At the DFT (r2SCAN) level, a (001) slab of rocksalt uranium antimonide (9.1 Å slab) shows a surface energy of 0.80 J/m². At the hybrid DFT (HSE06) level, a neutral Ar interstitial in CsAlC2O6 (R-3) (40-atom cell) shows a calculated widest gap near the Fermi level of 6.501 eV and a calculated gap between filled and empty levels of 6.501 eV. According to DFT (r2SCAN), MgYPd4SnPb (C2/m, #12) has a formation energy of -0.68 eV per atom. At the HISS level, Y on the Sc site in a sheet of ScSe2 (1/12 substitution) shows an ionization energy of 7.04 eV.